Computed values

Q: What does PBEsol+DMFT give for hexagonal Hf₂MnO₃ [P6̄2c, hexagonal]?
A: The computed band gap is 0.00 eV.